Computed values

We ran HSE06//r2SCAN+rVV10 on α-cristobalite SiO2(101) in reconstructed form, with surface NH2, after F substitution of 1.2 NH2 per nm² (surface area of 1.63 nm² per cell) (remark: the surface is metastable, as it has a lower form) and found that its highest occupied level of the slab's upper half (relative to vacuum) is -6.92 eV and its lowest unoccupied level of the slab's upper half (relative to vacuum) is -0.80 eV. We ran r2SCAN+rVV10 on initially bare 4H-SiC(11-20) after adsorption of 3.7 H per nm² (surface area of 1.07 nm² per cell) (remark: this method missed its lab check on level shifts) and found that its highest occupied level of the slab's upper half (relative to vacuum) is -5.38 eV and its lowest unoccupied level of the slab's upper half (relative to vacuum) is -3.99 eV. When HCl-covered tetragonal SrTiO3(001), SrO-terminated, at 0.8 HCl per nm², starting from the bare surface (surface area of 1.21 nm² per cell) is calculated with r2SCAN+rVV10, the highest occupied level of the slab's upper half (relative to vacuum) is -5.21 eV and the lowest unoccupied level of the slab's upper half (relative to vacuum) is -2.71 eV.